bilayer of BiTeCl (Te-Bi-Cl from the bottom) on BiTeCl (Cl-Bi-Te from the bottom) sliding from AcB CaB to AcB AbC stacking, sites labeled bottom to top, uppercase for anions and lowercase for cations; r2SCAN+rVV10 (remark: not checked against measurements); interlayer slip barrier per unit interface area: 1.358 meV Å⁻²; maximum interfacial shear stress between the sliding layers: 281 MPa; C11 component of the monolayer's 2D stiffness tensor: 33.0 N/m; C12 component of the monolayer's 2D stiffness tensor: 8.3 N/m
MoSSe/MoSSe bilayer whose lower layer has its S side up and upper layer its S side down (Se-Mo-S then S-Mo-Se from the bottom), sliding from AbA BcB to AbA CaC, under -2% biaxial strain, stacking listed bottom to top, anions in uppercase; r2SCAN+rVV10 (remark: not checked against measurements); interlayer slip barrier per unit interface area: 1.689 meV Å⁻²; maximum interfacial shear stress between the sliding layers: 466 MPa; C11 component of the monolayer's 2D stiffness tensor: 152.8 N/m; C12 component of the monolayer's 2D stiffness tensor: 35.0 N/m